Computed values

PBE0-1/3 gives a neutral Te antisite on the Cd site (site 2 of 4) in Cd4Hg2S3Te3 (P1) (24-atom cell) a computed widest gap near the Fermi level of 1.210 eV, a computed gap between filled and empty levels of 1.210 eV, a net spin moment of the cell of 0.000 μB and a largest spin moment on one atom of 0.000 μB.

DFT-LDA predicts that Br replacing O (4-fold site) in BaSiP2O8 (C2/m) (1 in 24) (remark: doubtful) has a computed widest gap near the Fermi level of 2.129 eV.